Calculated properties

- amorphous form of In2O3, O atom (bonded to 3 In at 2.07 to 2.15 Å), defect-free, quenched sample 4: r²SCAN (remark: such values missed their lab check; a learned potential made the glass) quadrupole coupling C_Q of ¹⁷O 4.84 MHz, field-gradient asymmetry η 0.35
- Al on Ru's site in a stack of amorphous HfO2 between Ru(0001) electrodes, in the electrode's outer plane at interface 1, at a site bonded to 1 Hf + 9 Ru, 10.5×10¹³ per cm²: PBEsol (remark: one site in one model; not checked against measurements) formation energy at the electrode's Fermi level (against fcc Al and hcp Ru) -1.16 eV
- the aqueous conversion of [CoCl2(OH)(H2O)3] (octahedral, singlet) to [CoCl2(OH)(H2O)3] (octahedral, quintet): ωB97M-V/SMD//B3LYP-D4 with no outer waters (remark: not checked against measurements; a closed shell was kept, though an open one is lower) standard Gibbs energy change at 25 °C 5.5 kJ/mol
- isolated Ru adatom on Cu(111) whose top layer contains Zn at a fraction of 1/4: transition-state theory on RPBE with r2SCAN+rVV10's prefactor (remark: not checked against measurements; the added element's arrangement is assumed) rate per path of hopping in the easiest direction (25 °C) 3e+09 s⁻¹, rate per path of hopping in the easiest direction (100 °C) 1.1e+10 s⁻¹, rate per path of hopping in the easiest direction (250 °C) 4.8e+10 s⁻¹
- In-Ga-Zn oxide (amorphous, 1:1:4 metal atomic ratio), Zn atom (bonded to 4 O at 1.89 to 2.02 Å), defect-free, quenched sample 4: r2SCAN with semicore states (remark: such values missed their lab check; a learned potential made the glass) quadrupole coupling C_Q of ⁶⁷Zn -14.2 MHz
- Br–Cd pair (neutral atoms, isolated), lowest electronic state found, classical scattering by the repulsive part of the potential, by centre-of-mass energy: scalar-relativistic ωB97M-V (remark: not checked against measurements) momentum-transfer cross section (at 100 eV) 4.74 Å², momentum-transfer cross section (at 300 eV) 3.03 Å², momentum-transfer cross section (at 1000 eV) 1.71 Å², momentum-transfer cross section (at 3000 eV) 0.888 Å²
- hydroxylated monoclinic HfO2(001), with 7.6 bridging OH per nm², after adsorbing 5.7 HF per nm², 1.05 nm² cell: r2SCAN+rVV10 (remark: a rebuilt layer, which a real surface needn't reach) mean Bader charge (added H bonded to 1 O) 0.64 e, mean H-O bond length (added H bonded to 1 O) 0.975 Å
- In-Ga-Zn oxide (amorphous, 4:1:1 metal atomic ratio), O atom (neighbours Ga at 1.87 Å (which has 5 O), In at 2.10 Å (6 O), In at 2.10 Å (5 O); 2.39 Å from the defect) at an O vacancy (charge +2; the missing O was bonded to 3 In and 1 Zn; nearest metals In at 2.4 Å, In at 2.4 Å, In at 2.5 Å, Zn at 2.5 Å and Zn at 3.2 Å), 1 eV broadening, energy scale calibrated to ZnO's measured peak: r2SCAN with half a core hole (remark: not checked against measurements; a learned potential made the glass) peak cross-section of the O K-edge absorption (1st of 4 peaks) 1.21 Mb, peak cross-section of the O K-edge absorption (2nd of 4 peaks) 0.98 Mb, peak cross-section of the O K-edge absorption (3rd of 4 peaks) 0.78 Mb, peak cross-section of the O K-edge absorption (4th of 4 peaks) 0.51 Mb
- one W atom on free-standing monolayer 1H-MoS2 with Re in place of one Mo: HSE06+rVV10 on r2SCAN+rVV10 geometries (remark: the same calculation in r2SCAN+rVV10 missed its lab check) energy relative to the free atom (at the transition state for passing through) -2.23 eV, energy relative to an adatom on the pristine sheet (at the transition state for passing through) -0.39 eV
- wurtzite ZnO doped with 50% Mg on the cation sites, (0001) film at -3% biaxial strain, one quasi-random Zn24Mg24O48 cell, single domain: r²SCAN (remark: not checked against measurements) piezoelectric constant e33 1.04 C/m², piezoelectric constant e31 -0.74 C/m², piezoelectric constant e15 -0.60 C/m², piezoelectric constant e31,f of a clamped film -1.19 C/m²
- Ir (Fm-3m), dissolved Na: RPBE on r2SCAN geometries (remark: the same calculation in r2SCAN missed its lab check on differences between solutes) equilibrium activation energy of diffusion by vacancies, from its most stable site 3.72 eV
- gaseous ZnEt2(PMe3), name: diethyl(trimethylphosphine)zinc: ωB97M-V//ωB97X-D3(BJ) (remark: not checked against measurements; the ion is at best metastable) anion vertical detachment energy (the anion is in loosely held pieces) 0.26 eV
- oxygen atom at a regular site near the amorphous SiO2/amorphous InGaZnO4 interface, 5.6 Å into the amorphous SiO2 from interface 1, total charge +1, reaction: O-H → H on another O, sought towards the channel's middle: HISS + transition-state theory with a kT/h prefactor (remark: one path at one site in one model; the products have a lower arrangement; not checked against measurements) log10 of the zero-point-corrected reverse rate per second (at 125 °C) 5.3, log10 of the zero-point-corrected reverse rate per second (at 400 °C) 8.7
- atomic H adsorbed on Ru(0001) precovered with 1.3 cymene per nm², 1.59 nm² cell, cymene: p-cymene: optB88-vdW//rev-vdW-DF2 (remark: the same calculation in rev-vdW-DF2 missed its lab check on clean surfaces) formation energy (against H2(g)) -0.57 eV
- fluorinated monoclinic ZrO2(-111), with 18.0 F per nm², etch step *ZrF4 + HF(g) → *ZrF4-F + H (on 1 O) (HF splitting its H-F bond), at a site with one Zr that starts bonded to O at 1.97, O at 1.99, O at 2.24, F at 2.02, F at 2.07, F at 2.16 and F at 2.36 Å, 1.33 nm² cell: rev-vdW-DF2//r2SCAN+rVV10 (remark: not checked against measurements; the surface is metastable, as it has a lower form) adsorption energy before reaction (negative if bound) -0.62 eV
- Si–Hf pair (neutral atoms, isolated), lowest electronic state found, relative to the separate atoms: scalar-relativistic LDA (remark: not checked against measurements; lacks spin-orbit coupling, which matters here) interaction energy (1.5 Å apart) 10.20 eV, interaction energy (1.6 Å apart) 5.407 eV, interaction energy (1.8 Å apart) -0.279 eV, interaction energy (2 Å apart) -2.963 eV, interaction energy (2.2 Å apart) -3.906 eV
- electron-impact ion-pair formation from gas-phase Rh(CO)2 producing Rh(CO)⁻ and CO⁺: ωB97M-V//ωB97X-D3(BJ) (remark: not checked against measurements; unsure, as CCSD(T) disagrees) thermochemical threshold energy at 0 K 14.60 eV
- In-Ga-Zn oxide (amorphous, 4:2:3 metal atomic ratio), O atom (bonded to 1 Ga and 2 Zn at 1.83 to 1.99 Å), defect-free, quenched sample 2: r²SCAN (remark: such values missed their lab check; a learned potential made the glass) quadrupole coupling C_Q of ¹⁷O 4.68 MHz, field-gradient asymmetry η 0.45
- Σ33 (714)[11-2] symmetric tilt grain boundary in rock-salt TiN: r2SCAN + Landauer transport (remark: this method missed its lab check on pure metals' clean boundaries; may not be converged) specific resistance 1.17 fΩ m², mean electron reflection probability 59.3 %, Landauer conductance per area 0.5064 ×10¹⁵ S/m²
- CH3C(C)CH2 adspecies on the Al termination of Al3Ta(110): RPBE//rev-vdW-DF2 (remark: the same calculation in rev-vdW-DF2 missed its lab check) formation energy (against CH4(g) and H2(g)) 5.36 eV
- gaseous MoH6, name: molybdenum hexahydride: r2SCAN-D4//ωB97X-D3(BJ) (remark: not checked against measurements) vertical ionization energy 10.54 eV, adiabatic ionization energy (the cation is rearranged) 7.84 eV, vertical electron affinity 0.76 eV, adiabatic electron affinity 1.46 eV, anion vertical detachment energy 2.59 eV
- cubic rhodium (Rh) (Fm-3m), Cl_i, under 1 bar of Cl2, if no compound forms: PBEsol on rescaled r2SCAN geometries (remark: not checked against measurements; the small cell strains the interstitial, raising its energy) log10 of the solubility in Cl atoms per host atom (100 °C) -77.5, log10 of the solubility in Cl atoms per host atom (400 °C) -45.3, log10 of the solubility in Cl atoms per host atom (800 °C) -30.2
- amorphous In-Ga-Zn oxide (In:Ga:Zn = 3:2:1), O atom (bonded to 2 In and 2 Ga; 3.17 Å from the defect) at an O vacancy holding two H (charge +2; as one H on metal and a hydroxyl; the missing O was bonded to 2 In and 1 Zn; nearest metals In at 1.9 Å, Zn at 2.3 Å, In at 2.6 Å, Ga at 2.9 Å and Ga at 3.3 Å): r²SCAN (remark: such values missed their lab check; a learned potential made the glass; the sign means little, as η is near 1) quadrupole coupling C_Q of ¹⁷O -2.97 MHz, field-gradient asymmetry η 1
- adsorbate-free Co (0001) facet, surface Co atom (bonded to 9 Co, and to C and Pt of the adsorbate; 0.2 Å above the adsorbate-free surface's top heavy atom; one of 2 alike) beside reacted Pt(MeCp)Me3 (split into C7H10Pt (on Co) and 2 × CH3 (on Co)), coverage 1.19 per nm²: PBEsol ΔSCF on r2SCAN+rVV10 geometries (remark: its lab check passed, but had no case like this; its calibration, in a metal, may not carry over; other products may be lower; about the mean of a spin-split line) core-level Co 2p3/2 binding energy (from the Fermi level, calibrated to one measured line) 778.19 eV
- Mo(110) (clean surface), ordered monolayer of the alcohol C18H38O (R-OH → RO* + ½ H2, R = octadecyl), 3.58 molecules per nm², 1 per cell: rev-vdW-DF2 (remark: not checked against measurements) reaction energy per molecule (from the uncoated surface and the gas, negative if favourable) -3.20 eV, reaction energy per area (from the uncoated surface and the gas, negative if favourable) -11.5 eV/nm², work function of the uncoated surface 4.86 eV
- Al(C2H5)2(dmap) adsorbed on Al/Ni-terminated NiAl(110), dmap: 1-dimethylamino-2-propoxide: r2SCAN+rVV10//rev-vdW-DF2 (remark: the same calculation in rev-vdW-DF2 missed its lab check) adsorption energy (negative if bound) -1.85 eV, formation energy (against Al(s), CH4(g), H2O(g), NH3(g) and H2(g)) 4.72 eV
- gas-phase dissociation SnMe(NH2) → Sn(NH2) + CH3: B2GP-PLYP-D3(BJ)//ωB97X-D3(BJ) (remark: not checked against measurements) bond dissociation energy at 0 K 2.42 eV
- underdense amorphous InGaZnO4 of density 5.53 g/cm³, Zn atom (bonded to 3 O; 3.21 Å from the defect) at interstitial H (charge +1; as a hydroxyl; nearest metals Zn at 2.4 Å, Ga at 2.6 Å, Ga at 2.6 Å, In at 3.1 Å and Zn at 3.2 Å): r²SCAN (remark: not checked against measurements; a learned potential made the glass; without the cell's charged background, about 0.2 eV higher per unit of positive charge; with the core hole its sign may differ) initial-state Zn 1s binding-energy shift (relative to its element's mean in the defect-free film) 1.00 eV, initial-state Zn 1s binding-energy shift (relative to the same atom without the defect) -0.05 eV
- amorphous Al2O3 with 7.2 OH/nm², reaction O-H* + MoO2Br2 → O-MoO2Br* + HBr at a full inhibitor layer of acetylacetone (enol) (bound by Hacac + OH* → C5H7O2* + H2O; 3.6 per nm²), less one molecule per cell,, 1.11 nm² cell: HSE06-D3(BJ)//r2SCAN+rVV10 (remark: not checked against measurements; an unconfirmed saddle; one patch of a glass that a learned potential made; the slab has a lower form) transition-state energy (relative to the separated reactants) -0.75 eV, activation barrier (from the adsorbed state) 0.50 eV, shift of the transition-state energy by the inhibitor (inhibited less uninhibited surface, each at its best site) 0.41 eV
- gas-phase DEA channel InF(OH) + e⁻ → InF⁻ + OH: B2GP-PLYP-D3(BJ)//ωB97X-D3(BJ) (remark: not checked against measurements) thermochemical threshold energy at 0 K 1.26 eV
- zinc-blende boron nitride, Mg_B, charge -1, no free-carrier scattering: PBEsol (partly with r2SCAN force constants) + T-matrix and Boltzmann transport (remark: the same calculation in r2SCAN missed its lab check on dopants that give free carriers; the defect's scattering is probably a little low) lattice thermal conductivity at 300 K (1e17 defects/cm³) 866 W/(m K), lattice thermal conductivity at 300 K (1e18 defects/cm³) 840 W/(m K), lattice thermal conductivity at 300 K (1e19 defects/cm³) 702 W/(m K), lattice thermal conductivity at 300 K (1e20 defects/cm³) 401 W/(m K), lattice thermal conductivity at 300 K (1e21 defects/cm³) 157 W/(m K)
- α-cristobalite SiO2(101) with 4.9 single silanols per nm², C atom (in C2F4; bonded to 2 F and C, and to O of the surface) of reacted C2F4 (turned into C2HF4O (with OH from the slab, on Si)), coverage 0.61 per nm²: HSE06 ΔSCF on r2SCAN+rVV10 geometries (remark: not checked against measurements; other products may be lower) core-level C 1s binding-energy shift (relative to C bonded to 2 F and C in gaseous C2F4) 0.72 eV